DFT results

substitutional As on the Ga site near the interface of Al2O3 on cation-terminated In0.5Ga0.5As(001), depth 0.6 Å into In0.5Ga0.5As from interface 1 (top cation-terminated In0.5Ga0.5As(001)/Al2O3 interface), bonded to 2 As and 2 O
functional: HISS
remark: one site in one model; not converged with the cell's size; the same calculation in HSE06 missed its lab check
Fermi level position above the In0.5Ga0.5As VBM where the stable charge state changes between +2 and 0: 0.58 eV